| Formula | Space group | Case | Theory | Remark | Result |
|---|---|---|---|---|---|
| Hf₅C₃Sn₂ | C2/m | N_C (site 2 of 2), 1 out of 9 | r2SCAN | - | N(E) within ~0.4 eV of E_F 0.292 states/eV per atom |
| Cd4Hg2S5Se | P3m1 | neutral H interstitial, 36-atom cell, from the pure elements | r2SCAN | doubtful: the cell, or its vacuum, may be too small for this result | defect formation enthalpy ΔH_f 1.13 eV |
| InGa₄P₂Sb₃ | Cm | Sn_Sb (next to 2 Ga and 2 In), 1 out of 9 | SevenNet-l3i5 (machine-learned potential) | - | energy of substitution 0.21 eV |
| BaCa2LaAg4 | R-3m | neutral La-on-Ag antisite (next to 6 Ag, 3 Ba, 4 Ca and 1 La), 32-atom cell | r2SCAN | - | average outward displacement of the defect's nearest neighbors 0.006 Å; maximum change in position of a host atom 0.245 Å |